Computed values

formula, space group, functional, remark, result
Ba2HfS2Te2, I4/mmm, r²SCAN, without LO-TO splitting, highest zone-center phonon frequency 307 cm⁻¹
MgGa2SiSb4, I-42m, r²SCAN, doubtful, mean electronic relative permittivity 13.60; mean lattice thermal conductivity at 300 K 18.75 W/(m K); lattice thermal conductivity across the c axis at 300 K 18.34 W/(m K); mean lattice thermal conductivity at 300 K with a single isotope of each element 19.02 W/(m K); long-wavelength refractive index (mean over directions) 3.687
Sr5S4Se, C2/m, AM05, -, hole mass (harmonic mean over directions) 0.493 m_e
MgCaTe2, P4/mmm, r2SCAN-L, -, theoretical smallest direct gap 1.216 eV